DFT results

At the PBE level, an AlRu$_2$Nb(110) slab (P4/mmm) (6.6 Å film) (remark: doubtful) shows a density of states N(E) averaged over approximately E$_F$ ± 0.2 eV of 0.789 states/eV per atom.
According to PBE, a rh-diindium trioxide(0001) slab (4.8 Å film) (remark: doubtful: it includes the strain energy of another functional's geometry) has a surface energy per unit area of 1.2 J m-2.
According to HSE06@PBE, a (100) thin film of GaInO$_3$ (about 13 Å thick (on the ordered crystal's own axes)) has a computed E$_g$^dir of 3.406 eV.
According to optB88-vdW, Ge$_2$BiSb$_3$Se$_8$ (Cm) (remark: doubtful: it includes the strain energy of another functional's geometry) has a formation enthalpy of -0.2 eV/atom.
At the HSE06@PBE level, an Al$_2$Ga$_3$P$_5$(010) slab (Cm) (3.8 Å film) shows a computed E$_g$^dir of 2.960 eV.
According to PBE, a (001) slab of indium monochloride (InCl) (Cmcm) (6.7 Å film) has a computed E$_g$^dir of 2.181 eV.
At the r2SCAN level, a neutral Al vacancy (VAl) (next to 3 As and 1 P) in Al$_3$PAs$_2$ (Imm2) (30-atom cell) (remark: doubtful: the moment doesn't fit the electron count, so bands are partly filled on this k-mesh) shows a total magnetic moment per cell of 1.255 Bohr magnetons and a maximum site-projected spin moment of 0.276 Bohr magnetons.
According to PET-OMAD-S (machine-learned potential), Al$_2$Ga$_2$InAs$_5$ (Imm2) has a Θ$_D$ (elastic) of 302.1 K.
At the r2SCAN level, S replacing I (SI) (site 1 of 2) in Sc$_8$P$_3$I$_3$ (P-1) (1 in 6) (remark: doubtful: it includes the strain energy of another functional's geometry) shows a ΔE$_{sub}$ of -3.9 eV.
According to PBE+D3(BJ), an ultrathin sheet of HfSSe (R3m) (2 layers) has a computed bandgap energy of 0.6 eV.
At the PBE+D3(BJ) level, O replacing N (ON) (site 4 of 4) in AlGa$_2$N$_2$P (P3m1) (1 in 12) shows a density of states N(E) averaged over approximately E$_F$ ± 0.4 eV of 0.099 states/eV per atom.
According to LDA, an alpha-quartz silicon(IV) oxide(0001) slab (7.3 Å film) has a conduction band minimum below the vacuum level of 4.8 eV. In the lab, SiO2 (amorphous) shows an electron affinity of 0.9 eV (298 K).
According to AM05, Pb replacing Tl (PbTl) in thallium monoiodide (TlI) (I4/mmm) (under +1% of biaxial strain in the (001) plane, 1 in 16) has a computed width of the largest electronic gap close to E$_F$ of 2.041 eV and a computed gap between the highest occupied and lowest unoccupied levels of 0.000 eV. In the lab, undoped TlI (Cmcm) shows a band gap of 2.8 eV.
According to LDA, a Pd$_2$CaSi$_2$(100) slab (I4/mmm) (4.2 Å film) (remark: doubtful) has a density of states N(E) averaged over approximately E$_F$ ± 0.2 eV of 0.667 states/eV per atom.
At the PBE level, Sr substituting for La in α-ThSi2-type LaSi2 (I41/amd) (1 in 10) shows a density of states N(E) averaged over approximately E$_F$ ± 0.4 eV of 0.450 states/eV per atom.
At the PBE level, AlIn$_2$P$_2$Sb (I4mm) shows a density of states N(E) averaged over approximately E$_F$ ± 0.2 eV of 0.345 states/eV per atom.
According to PBE, C replacing B (CB) (site 2 of 3) in hP12-tungsten diboride (P6$_3$/mmc) (12.5% C) has a density of states N(E) averaged over approximately E$_F$ ± 0.4 eV of 0.403 states/eV per atom.
According to PBEsol+D3(BJ), P replacing O (PO) (site 6 of 6) in Ga$_3$InO$_6$ (Cm) (1 in 18) has a total magnetic moment per cell of 1 Bohr magnetons and a maximum site-projected spin moment of 0.283 Bohr magnetons.
At the PBEsol level, cadmium monoxide (CdO) (F-43m) shows a lattice parameter along the a axis of 5.073 angstrom.
According to PBE, Al replacing Zn (AlZn) in zinc silicon nitride (ZnSiN$_2$) (P3m1) (1 in 9) has a lattice parameter along the a axis of 3.082 angstrom, a unit-cell edge length c of 5.226 angstrom, an average distance from the impurity site to the 4 nearest atoms of 1.889 angstrom and a relative change in volume per atom of -0.205 %.
At the PBE level, a zinc-blende gallium monoarsenide(110) slab (6.1 Å film) shows a conduction band minimum below the vacuum level of 4.7 eV. Experimentally, the (110) surface of GaAs (F-43m) has an electron affinity of 4.07 eV (single crystal, (110) face, photoelectric threshold minus gap).
At the PBE level, LiNa$_7$B$_4$O$_{10}$ (P1) shows a mixing enthalpy with respect to C2/c Na$_4$B$_2$O$_5$ and C2/c Li$_4$B$_2$O$_5$ of 11.56 meV atom⁻¹.
According to HSE03, Cu2O (Pn-3m) has a computed E$_g$^dir of 1.700 eV. In the lab, it shows a band gap of 2.1 eV (298 K).
According to PBE, the (11-20) surface of PdTeSe (P3m1) (7.8 Å film) has a density of states N(E) averaged over approximately E$_F$ ± 0.2 eV of 0.523 states/eV per atom.
According to PBEsol, a neutral N vacancy in Mg2SnSiN4 (I-4) (32-atom cell, from the pure elements) has a defect formation energy of 3.4 eV.
According to MS2, GeSi$_2$C$_3$ (P3m1) has a computed width of the largest electronic gap close to E$_F$ of 1.327 eV and a computed gap between the highest occupied and lowest unoccupied levels of 1.327 eV.
At the LDA level, the (110) surface of VPtSi (F-43m) (8.1 Å film) shows a density of states N(E) averaged over approximately E$_F$ ± 0.2 eV of 0.946 states/eV per atom, a spin polarisation of the electronic states near the Fermi level of 20.75 % and a maximum site-projected spin moment of 1.640 Bohr magnetons.
According to optB88-vdW, a neutral H interstitial in Nb2SSe3 (P-6m2) (36-atom cell, from the pure elements) (remark: doubtful: it includes the strain energy of another functional's geometry) has a defect formation energy of -0.6 eV.
At the PET-OMat-S (machine-learned potential) level, the (11-20) surface of CoCuSi4 (R-3m) (3.9 Å film) shows a surface energy per unit area of 1.2 J m-2.
According to PBE, SnPtSSe3 (P3m1) has a density of states N(E) averaged over approximately E$_F$ ± 0.4 eV of 0.192 states/eV per atom.
At the r2SCAN level, C replacing N (CN) (site 1 of 3) in MoW$_4$N$_5$ (P-6m2) (1 in 20) shows a lattice parameter along the a axis of 2.866 angstrom, a unit-cell edge length c of 14.43 angstrom, an average distance from the impurity site to the 6 nearest atoms of 2.180 angstrom and a relative change in volume per atom of 0.264 %.
At the PBE level, a neutral Se vacancy (VSe) (site 2 of 3) in a sheet of ZrSSe (24-atom cell) (remark: doubtful: the moment doesn't fit the electron count, so bands are partly filled on this k-mesh) shows a computed width of the largest electronic gap close to E$_F$ of 1.088 eV and a computed gap between the highest occupied and lowest unoccupied levels of 0.000 eV.